{"compound": "La₃PdPt₂Pb₃", "space_group": "P6̄2m", "method": "DFT-r2SCAN", "small-sphere absorption in water over the 400–700 nm range [μm²/μm³]": 15, "small-sphere absorption in water over the 700–1350 nm range [μm²/μm³]": 4.0}
{"compound": "Sr₂Cu₃InSn₄", "space_group": "P4̄m2", "method": "DFT-r2SCAN", "small-sphere absorption in water over the 400–700 nm range [μm²/μm³]": 13, "small-sphere absorption in water over the 700–1350 nm range [μm²/μm³]": 6.6}
{"compound": "ScCoRuP₂", "space_group": "I4̄m2", "method": "DFT-r2SCAN", "small-sphere absorption in water over the 400–700 nm range [μm²/μm³]": 16, "small-sphere absorption in water over the 700–1350 nm range [μm²/μm³]": 5.6}
{"compound": "PdPt₆Cu₅", "space_group": "P2/m", "method": "DFT-r2SCAN", "small-sphere absorption in water over the 400–700 nm range [μm²/μm³]": 17, "small-sphere absorption in water over the 700–1350 nm range [μm²/μm³]": 3.1}
{"compound": "V₂WRu", "space_group": "P4/mmm", "method": "DFT-r2SCAN", "small-sphere absorption in water over the 400–700 nm range [μm²/μm³]": 8.6, "small-sphere absorption in water over the 700–1350 nm range [μm²/μm³]": 3.6}
{"compound": "Ba2Al7Si", "space_group": "P-4m2", "method": "DFT-r2SCAN", "small-sphere absorption in water over the 400–700 nm range [μm²/μm³]": 10, "small-sphere absorption in water over the 700–1350 nm range [μm²/μm³]": 4.4}
{"compound": "FeZn", "space_group": "Pmma", "method": "DFT-r2SCAN", "small-sphere absorption in water over the 400–700 nm range [μm²/μm³]": 14, "small-sphere absorption in water over the 700–1350 nm range [μm²/μm³]": 5.5}
{"compound": "TiMo15", "space_group": "Cmmm", "method": "DFT-r2SCAN", "small-sphere absorption in water over the 400–700 nm range [μm²/μm³]": 9.4, "small-sphere absorption in water over the 700–1350 nm range [μm²/μm³]": 4.0}
{"compound": "Pt₁₂AgIn₃", "space_group": "P4/mmm", "method": "DFT-r2SCAN", "small-sphere absorption in water over the 400–700 nm range [μm²/μm³]": 14, "small-sphere absorption in water over the 700–1350 nm range [μm²/μm³]": 4.0}
{"compound": "NiHg4", "space_group": "Im-3m", "method": "DFT-r2SCAN", "small-sphere absorption in water over the 400–700 nm range [μm²/μm³]": 17, "small-sphere absorption in water over the 700–1350 nm range [μm²/μm³]": 3.5}
{"compound": "NbMnFeGa", "space_group": "F4̄3m", "method": "DFT-r2SCAN", "small-sphere absorption in water over the 400–700 nm range [μm²/μm³]": 10, "small-sphere absorption in water over the 700–1350 nm range [μm²/μm³]": 5.2}
{"compound": "C15 CeOs₂", "method": "DFT-r2SCAN", "small-sphere absorption in water over the 400–700 nm range [μm²/μm³]": 10, "small-sphere absorption in water over the 700–1350 nm range [μm²/μm³]": 2.8}
{"compound": "Sc₃RuGa₃Sn₂", "space_group": "P6̄2m", "method": "DFT-r2SCAN", "small-sphere absorption in water over the 400–700 nm range [μm²/μm³]": 8.7, "small-sphere absorption in water over the 700–1350 nm range [μm²/μm³]": 3.8}
{"compound": "SrPt₂ZnGa", "space_group": "I4̄m2", "method": "DFT-r2SCAN", "small-sphere absorption in water over the 400–700 nm range [μm²/μm³]": 21, "small-sphere absorption in water over the 700–1350 nm range [μm²/μm³]": 6.8}
{"compound": "Sr₂Cu₄GaSi₃", "space_group": "P4̄m2", "method": "DFT-r2SCAN", "small-sphere absorption in water over the 400–700 nm range [μm²/μm³]": 28, "small-sphere absorption in water over the 700–1350 nm range [μm²/μm³]": 5.6}
{"compound": "Ag2Au3Zn4", "space_group": "C2/m", "method": "DFT-r2SCAN", "small-sphere absorption in water over the 400–700 nm range [μm²/μm³]": 23, "small-sphere absorption in water over the 700–1350 nm range [μm²/μm³]": 0.89}